Calculated properties

Task: estimate the DFT (r2SCAN) result for HfSi2 [Cmcm] (C49 structure, axes c < a < b, in shear on (100) along [001], other stresses relaxed) (remark: not checked against measurements; in r2SCAN an instability sets in before the peak).
Answer: engineering shear strain at the peak stress 24.5 %